Calculated properties

When Ta_i in β-Si3N4 (charge +2, spin 3/2, about S6 symmetry, nucleus: N with 3 Si at 1.70 to 1.74 Å, 4.47 Å from the atom with the most spin, mean of 6 alike) is calculated with r2SCAN on HSE06 geometries (remark: in a test radical the isotropic part was over 25% off the all-electron value), the isotropic ¹⁴N hfcc is 0.61 MHz and the b(¹⁴N) in A∥ = a + 2b is 0.12 MHz. When Li_Ga in wurtzite GaN (charge +1, spin 3/2, about Cs symmetry, nucleus: N with 3 Ga at 1.95 Å and 1 Li at 2.20 Å, with the most spin, mean of 3 alike) is calculated with DD-PBE0 on HSE06 geometries (remark: a lower, rearranged state exists; the ground state is unsure), the isotropic ¹⁴N hfcc is 6.82 MHz, the b(¹⁴N) in A∥ = a + 2b is 10.0 MHz, the quadrupolar coupling constant CQ for nitrogen-14 is 3.42 MHz and the spin density integrated over the atom's Voronoi cell is 0.656 electrons. We ran r2SCAN on HSE06 geometries on N on O's site in HfSiO4 (space group I41/amd) (charge +2, spin 1/2, about C1 symmetry, nucleus: N with 1 O at 1.41 Å, 1 Si at 1.84 Å and 1 Hf at 2.19 Å, part of the defect and with the most spin) (remark: a lower, rearranged state exists; in a test radical the isotropic part was over 25% off the all-electron value) and found that its isotropic ¹⁴N hfcc is 63.8 MHz and its b(¹⁴N) in A∥ = a + 2b is 42.3 MHz. We ran r2SCAN on HSE06 geometries on Pt_Si–N_Si in diamond cubic Si (charge 0, spin 1/2, about C1 symmetry, nucleus: N with 3 Si at 1.88 Å and 1 Pt at 2.48 Å, part of the defect, 2.48 Å from the atom with the most spin) (remark: this charge is never the stable one; in a test radical the isotropic part was over 25% off the all-electron value) and found that its isotropic ¹⁴N hfcc is 0.65 MHz and its b(¹⁴N) in A∥ = a + 2b is 0.96 MHz. We ran PBEsol on HSE06 geometries on F_i–N_O in m-HfO2 (charge -1, spin 1/2, on the O site with 3 Hf at a mean 2.08 Å, about C1 symmetry, nucleus: N with 3 Hf at 2.10 to 2.15 Å and 1 F at 2.15 Å, part of the defect and with the most spin) (remark: this charge is never the stable one) and found that its isotropic ¹⁴N hfcc is 21.0 MHz, its b(¹⁴N) in A∥ = a + 2b is 33.9 MHz, its quadrupolar coupling constant CQ for nitrogen-14 is 5.07 MHz and its spin density integrated over the atom's Voronoi cell is 0.722 electrons. We ran r2SCAN on HSE06 geometries on N_i in InGaZnO4 (space group P2/m, monoclinic) (Ga and Zn ordered in rows, charge +2, spin 1/2, about Cs symmetry, nucleus: N with 2 O at 1.33 to 1.36 Å and 1 In at 2.20 Å, part of the defect and with the most spin) (remark: in a test radical the isotropic part was over 25% off the all-electron value) and found that its isotropic ¹⁴N hfcc is 63.1 MHz and its b(¹⁴N) in A∥ = a + 2b is 42.4 MHz. When O_i in wurtzite AlN (charge -1, spin 1/2, about Cs symmetry, nucleus: N with 4 Al at 1.77 to 2.05 Å and 1 O at 2.03 Å, with the most spin) is calculated with DD-PBE0 on HSE06 geometries (remark: this charge is never the stable one), the isotropic ¹⁴N hfcc is 21.6 MHz, the b(¹⁴N) in A∥ = a + 2b is 32.2 MHz, the quadrupolar coupling constant CQ for nitrogen-14 is 3.85 MHz and the spin density integrated over the atom's Voronoi cell is 0.588 electrons. We ran DD-PBE0 on HSE06 geometries on Cu_Si in Si2N2O (space group Cmc2_1, orthorhombic) (charge -1, spin 1, about C1 symmetry, nucleus: N with 2 Si at 1.67 Å and 1 Cu at 1.87 Å, 1.87 Å from the atom with the most spin) and found that its isotropic ¹⁴N hfcc is 9.02 MHz, its b(¹⁴N) in A∥ = a + 2b is 4.46 MHz, its quadrupolar coupling constant CQ for nitrogen-14 is -1.74 MHz and its spin density integrated over the atom's Voronoi cell is 0.175 electrons. We ran r2SCAN on HSE06 geometries on F_i–N_C in 4H-SiC (space group P6_3mc, hexagonal) (4H polytype, charge +1, spin 1/2, on the quasi-cubic site of C, about Cs symmetry, nucleus: N with 3 Si at 1.79 to 1.91 Å and 1 F at 1.95 Å, part of the defect and with the most spin) (remark: this charge is never the stable one; in a test radical the isotropic part was over 25% off the all-electron value) and found that its isotropic ¹⁴N hfcc is 51.6 MHz and its b(¹⁴N) in A∥ = a + 2b is 34.2 MHz. When C_B in cubic BN (charge 0, spin 1/2, about C3v symmetry, nucleus: N with 1 C at 1.46 Å and 3 B at 1.56 to 1.60 Å, 1.46 Å from the atom with the most spin, mean of 3 alike) is calculated with DD-PBE0 on HSE06 geometries (remark: this charge is never the stable one), the isotropic ¹⁴N hfcc is -4.65 MHz, the b(¹⁴N) in A∥ = a + 2b is 0.91 MHz, the quadrupolar coupling constant CQ for nitrogen-14 is 2.33 MHz and the spin density integrated over the atom's Voronoi cell is 0.005 electrons. We ran PBEsol on HSE06 geometries on N_O–N_O in sapphire (Al2O3) (charge +2, spin 1, about C1 symmetry, nucleus: N with 1 N at 1.28 Å and 3 Al at 2.01 to 2.12 Å, part of the defect, 1.28 Å from the atom with the most spin) and found that its isotropic ¹⁴N hfcc is 4.31 MHz, its b(¹⁴N) in A∥ = a + 2b is -9.97 MHz, its quadrupolar coupling constant CQ for nitrogen-14 is -1.30 MHz and its spin density integrated over the atom's Voronoi cell is 0.742 electrons. We ran PBEsol on HSE06 geometries on N_Si in zinc-blende Si0.5Ge0.5 (an ordered alloy, charge 0, spin 1/2, about Td symmetry, nucleus: N with 4 Ge at 2.11 to 2.13 Å, part of the defect, 2.11 Å from the atom with the most spin) and found that its isotropic ¹⁴N hfcc is 189 MHz, its b(¹⁴N) in A∥ = a + 2b is 0.00 MHz, its quadrupolar coupling constant CQ for nitrogen-14 is 0.00 MHz and its spin density integrated over the atom's Voronoi cell is 0.091 electrons.